Task: estimate the DFT (PBEsol) result for the band of the rock of CH3 bonded to C (mixed with the rock of CH3 bonded to N; rock of CH2 bonded to C and N; the higher in wavenumber of 2 such; one mode per cell) at the reacting site after the step O-H* + (O)2Hf(NEtMe)2* → (O)3Hf(NEtMe)* + HNEtMe (earlier: Hf(NEtMe)4 binds at O-H and loses NEtMe as HNEtMe, then the grafted group loses NEtMe as HNEtMe to another O-H) on OH-terminated amorphous SiO2 (4.1 OH nm⁻²) (simulation cell of 1.5 nm²) (remark: such values missed their lab check in r2SCAN+rVV10; one small patch, and a learned potential made the glass; the product may have lower forms).
Answer: ν̃_harm 1189 cm^-1